crystal, space group, method, result, experimental value
C40 TiSi2, P6222, "PBEsol, fully quasi-harmonic", full-QHA αV/3 at room temperature (PBEsol) 9.6 ×10⁻⁶ K⁻¹, TiSi2 (Fddd): linear thermal expansion coefficient 12.5 10⁻⁶/K
YPt4Ge12, Im-3, PBEsol, full-QHA αV/3 at room temperature (PBEsol) 15.4 ×10⁻⁶ K⁻¹; magnitude ratio of negative to positive mode contributions to the CTE at room temperature (PBEsol) 7 %, -
La7Lu, P63/mmc, PBEsol, full-QHA αV/3 at room temperature (PBEsol) 8.0 ×10⁻⁶ K⁻¹; magnitude ratio of negative to positive mode contributions to the CTE at room temperature (PBEsol) 7 %, -
LuLa3, Pm-3m, PBEsol, full-QHA αV/3 at room temperature (PBEsol) 9.5 ×10⁻⁶ K⁻¹; magnitude ratio of negative to positive mode contributions to the CTE at room temperature (PBEsol) 2 %, -
AlPmSr2O5, P4mm, "PBEsol, fully quasi-harmonic", full-QHA αV/3 at room temperature (PBEsol) 12.4 ×10⁻⁶ K⁻¹, -
Ru2PmP2, I4/mmm, "PBEsol, fully quasi-harmonic", full-QHA αV/3 at room temperature (PBEsol) 10.1 ×10⁻⁶ K⁻¹, -
NbTiSr2O6, I4/m, "PBEsol, fully quasi-harmonic", full-QHA αV/3 at room temperature (PBEsol) 10.4 ×10⁻⁶ K⁻¹, -
BaNb2O6 (barium metaniobate), Pbam, PBEsol, "full-QHA αV/3 at room temperature (PBEsol) 8.4 ×10⁻⁶ K⁻¹; magnitude ratio of negative to positive mode contributions to the CTE at room temperature (PBEsol) 8 %; (∂P/∂T)_V (300–1000 K, PBEsol) 3.02 MPa/K", -
Co12GdB6, R-3m, PBEsol, full-QHA αV/3 at room temperature (PBEsol) 7.3 ×10⁻⁶ K⁻¹; PBEsol share of the thermal expansion from γ > 0 modes offset by γ < 0 modes at room temperature 0.0 %, -
Eu3Rh8B6, Fmmm, PBEsol, full-QHA αV/3 at room temperature (PBEsol) 8.1 ×10⁻⁶ K⁻¹; PBEsol share of the thermal expansion from γ > 0 modes offset by γ < 0 modes at room temperature 0.0 %, -
SnAu3Ca3As2, P-62m, "PBEsol, fully quasi-harmonic", full-QHA αV/3 at room temperature (PBEsol) 23.6 ×10⁻⁶ K⁻¹, -
Al4Si9P3, P-4m2, PBEsol, full-QHA αV/3 at room temperature (PBEsol) 2.2 ×10⁻⁶ K⁻¹; magnitude ratio of negative to positive mode contributions to the CTE at room temperature (PBEsol) 55 %, -
V2MgCN2, P-3m1, PBEsol, full-QHA αV/3 at room temperature (PBEsol) 9.8 ×10⁻⁶ K⁻¹; magnitude ratio of negative to positive mode contributions to the CTE at room temperature (PBEsol) 0.0 %, -
YbCuAl, P-62m, "PBEsol, fully quasi-harmonic", full-QHA αV/3 at room temperature (PBEsol) 16.7 ×10⁻⁶ K⁻¹, -
Al6Au2Ba2Si3, I4mm, PBEsol, full-QHA αV/3 at room temperature (PBEsol) 14.6 ×10⁻⁶ K⁻¹; magnitude ratio of negative to positive mode contributions to the CTE at room temperature (PBEsol) 0.0 %; mean linear CTE mismatch vs 21 × 10⁻⁶/K at room temperature (PBEsol) 7.4 ×10⁻⁶ K⁻¹, -
half-Heusler FeTaSb, -, "PBEsol, fully quasi-harmonic", full-QHA αV/3 at room temperature (PBEsol) 6.5 ×10⁻⁶ K⁻¹, -
Pd6LuNaO8, Pm-3, PBEsol, full-QHA αV/3 at room temperature (PBEsol) 7.6 ×10⁻⁶ K⁻¹; magnitude ratio of negative to positive mode contributions to the CTE at room temperature (PBEsol) 0.0 %, -
Zr5Pb3Sb, P63/mcm, PBEsol, full-QHA αV/3 at room temperature (PBEsol) 10.6 ×10⁻⁶ K⁻¹; magnitude ratio of negative to positive mode contributions to the CTE at room temperature (PBEsol) 0.0 %, -
BeNi2Co2B4, Immm, PBEsol, full-QHA αV/3 at room temperature (PBEsol) 7.4 ×10⁻⁶ K⁻¹; magnitude ratio of negative to positive mode contributions to the CTE at room temperature (PBEsol) 2 %, -
otavite (cadmium carbonate), R-3c, PBEsol, full-QHA αV/3 at room temperature (PBEsol) 8.6 ×10⁻⁶ K⁻¹; PBEsol share of the thermal expansion from γ > 0 modes offset by γ < 0 modes at room temperature 6 %, linear thermal expansion coefficient 19 10⁻⁶/K (along c)
ThRuSi3, I4mm, PBEsol, full-QHA αV/3 at room temperature (PBEsol) 7.5 ×10⁻⁶ K⁻¹; magnitude ratio of negative to positive mode contributions to the CTE at room temperature (PBEsol) 0.0 %, -
Rh2TmP2, P-3m1, PBEsol, full-QHA αV/3 at room temperature (PBEsol) 8.2 ×10⁻⁶ K⁻¹; magnitude of the PBEsol mean coefficient of linear thermal expansion αL at room temperature 7.9 ×10⁻⁶ K⁻¹, -
Ni3Mg2Si Laves phase, -, PBEsol, full-QHA αV/3 at room temperature (PBEsol) 12.5 ×10⁻⁶ K⁻¹; magnitude ratio of negative to positive mode contributions to the CTE at room temperature (PBEsol) 0.0 %, -
Hf2ScLiN4, I-4m2, "PBEsol, fully quasi-harmonic", full-QHA αV/3 at room temperature (PBEsol) 10.2 ×10⁻⁶ K⁻¹, -